Simulation summary

B interstitial at the (114)[1-10] symmetric tilt GB in C11b MoSi2, ground-state interstitial site, Γ = 1/0.81 atoms/nm²; r²SCAN (remark: not checked against measurements); segregation energy referenced to an interstitial site in bulk MoSi2 (negative values favor segregation): -1.37 eV
Co_Pd in free-standing monolayer penta-PdS2; rev-vdW-DF2 (remark: a lower bound, as the guest's own compounds aren't counted; not checked against measurements); defect formation energy in the neutral charge state, S-rich limit, hcp Co reference: -0.08 eV; defect formation energy in the neutral charge state, Pd-rich limit, hcp Co reference: 0.50 eV